{"compound": "OsAl2", "space_group": "I4/mmm", "system": "+1.6% biaxial strain in the (001) plane, other dimensions held", "method": "PBE+SOC", "calculated E_g^dir [eV]": 1.033}
{"compound": "Al2CTe", "space_group": "R3m, No. 160", "system": "uniaxial strain ε = -3% along [1-100]", "method": "PBEsol", "strain energy [meV atom⁻¹]": 7.070, "σ_uniaxial (tensile > 0) [GPa]": -3.811}
{"compound": "Sn6S5Se", "space_group": "Amm2, No. 38", "system": "-3% isotropic strain within the (001) plane", "method": "rev-vdW-DF2", "strain energy [meV atom⁻¹]": 17.68, "mean in-plane stress (negative in compression) [GPa]": -3.926}
{"compound": "LuCu2Li", "space_group": "Fm-3m", "method": "PBEsol", "density [g cm⁻³]": 7.974, "nearest-neighbor distance averaged over all atoms [Å]": 2.754, "unit-cell edge length a [Å]": 6.361, "mean bond length between the Li site and its 8 nearest neighbours [Å]": 2.754}